Calculations on SnHfGe2O8 in P2 with PBEsol yield an energy relative to the composition-weighted average of SnGe3O8 and SnHf3O8 in their P2 forms of 38.13 meV per atom.